First-principles data

With PBE+D3(BJ), we obtain for HfVS₄ (space group P6̄m2) (+0.8% (0001) biaxial strain) a strain perpendicular to the (0001) plane of -0.388 %.

With GGA-PBE, we obtain for Sr₅Al₉ (space group R3̄m) (-2% (0001) biaxial strain) a strain perpendicular to the (0001) plane of 0.983 %.

With GGA-PBE, we obtain for SrMn₂As₂ (space group P3̄m1) (-1.6% (0001) biaxial strain) a strain perpendicular to the (0001) plane of 0.875 %.

Calculations on Fe3GaBi (space group R-3m) (-1.6% biaxial strain in the (0001) plane) with GGA-PBE yield a strain perpendicular to the (0001) plane of 0.936 %.

With GGA-PBEsol, we obtain for Ti₄C₃N (space group R3̄m) (-2.4% (0001) biaxial strain) a strain perpendicular to the (0001) plane of 1.301 %.

Calculations on B₂AsSb (space group P3m1) (-1.6% (0001) biaxial strain) with GGA-PBE yield a strain perpendicular to the (0001) plane of 0.272 %.

With PBE+D3(BJ), we obtain for MoTiS₄ (space group P3̄m1) (+3% (0001) biaxial strain) a strain perpendicular to the (0001) plane of -1.252 %.

Calculations on TiSiC₂ (space group P6₃mc) (-1% (0001) biaxial strain) with GGA-PBEsol yield a strain perpendicular to the (0001) plane of 1.019 %.

With PBE+D3(BJ), we obtain for TaWS₄ (space group P6̄m2) (+1% (0001) biaxial strain) a strain perpendicular to the (0001) plane of -0.217 %.

With DFT-LDA, we obtain for W₃AlC₂ (space group P6₃/mmc) (+0.75% (0001) biaxial strain) a strain perpendicular to the (0001) plane of -0.693 %.

Calculations on BiRuO3 (space group R3c) (-2.4% biaxial strain in the (0001) plane) with GGA-PBE yield a strain perpendicular to the (0001) plane of 6.027 %.

With GGA-PBE, we obtain for WMoN2 (space group P3m1) (-4.5% biaxial strain in the (0001) plane) a strain perpendicular to the (0001) plane of 2.618 %.

With GGA-PBEsol, we obtain for Ta₅N₆ (space group P6₃/mcm) (+1% (0001) biaxial strain) a strain perpendicular to the (0001) plane of -0.654 %.

Calculations on SnBi₄Te₇ (space group P3̄m1) (+0.75% (0001) biaxial strain) with rev-vdW-DF2 yield a strain perpendicular to the (0001) plane of -0.865 %.

With PBE+D3(BJ), we obtain for Se (space group P3₁21) (-3% (0001) biaxial strain) a strain perpendicular to the (0001) plane of 1.746 %.

With DFT-LDA, we obtain for TaNbC₂ (space group R3̄m) (-1.5% (0001) biaxial strain) a strain perpendicular to the (0001) plane of 1.143 %.

With GGA-PBEsol, we obtain for rhombohedral NdOF (space group R-3m) (-4.5% biaxial strain in the (0001) plane) a strain perpendicular to the (0001) plane of 4.872 %.

Calculations on layered LiCoO₂ (space group R3̄m) (+2% (0001) biaxial strain) with GGA-PBE yield a strain perpendicular to the (0001) plane of -1.172 %.

Calculations on ScCu₂InO₄ (space group P3̄m1) (-2% (0001) biaxial strain) with GGA-PBE yield a strain perpendicular to the (0001) plane of 1.144 %.

Calculations on RuRhCo₂ (space group P3m1) (+0.75% (0001) biaxial strain) with GGA-PBEsol yield a strain perpendicular to the (0001) plane of -0.511 %.

Calculations on NbW₂MoSe₈ (space group P6̄m2) (-4.5% (0001) biaxial strain) with PBE+D3(BJ) yield a strain perpendicular to the (0001) plane of 2.084 %.

With GGA-PBEsol, we obtain for MnTi2SnO6 (space group R3) (+1.5% biaxial strain in the (0001) plane) a strain perpendicular to the (0001) plane of -1.714 %.

Calculations on alpha-GeTe (space group R3m) (-1.6% (0001) biaxial strain) with GGA-PBEsol yield a strain perpendicular to the (0001) plane of 1.508 %.

Calculations on Mo₄SSe₄Te₃ (space group P3m1) (+1% (0001) biaxial strain) with PBE+D3(BJ) yield a strain perpendicular to the (0001) plane of -0.429 %.